With r2SCAN+rVV10, we obtain for the reaction Mg-O-H* + Zr(NMe2)4 → Mg-O-Zr(NMe2)3* + HNMe2 (next cycle's ligand exchange; following O-H* + MgCp2 → O-Mg(C5H5)* + CpH and then O-Mg(C5H5)* + H2O → O-Mg(OH)* + CpH; the grafted Mg is bonded to two O and one OH of the surface) on α-cristobalite SiO2(101) with a single-silanol density of 4.9 nm⁻² (periodic cell with a 1.63 nm² cross section) (remark: the starting surface has a lower form) a d(Zr–O) of the new bond in the product of 1.90 Å.